Calculated properties

Calculations on Ag2HgGeTe4 (I-4) with r2SCAN+rVV10 yield a cell volume per atom of 31.7 A^3/atom. With r2SCAN+U, we obtain for Sr16BiCo7Nb8O48 (P-1) a cell volume per atom of 12.7 A^3/atom. With r2SCAN+rVV10, we obtain for CaCd3S4 (P-43m) a cell volume per atom of 26.4 A^3/atom. With DFT-r2SCAN, we obtain for TlMo3Se3 (P63/m) a cell volume per atom of 23.2 A^3/atom. Calculations on LiSr2NiN2 (Pmmm) with DFT-r2SCAN yield a cell volume per atom of 17.4 A^3/atom. Calculations on AcHgBi2 (P4/mmm) with r2SCAN+rVV10 yield a cell volume per atom of 31.0 A^3/atom. Calculations on InGaTe3 (Cc) with r2SCAN+rVV10 yield a cell volume per atom of 33.7 A^3/atom. With r2SCAN+rVV10, we obtain for Hf6BeSb2 (P-62m) a cell volume per atom of 20.2 A^3/atom.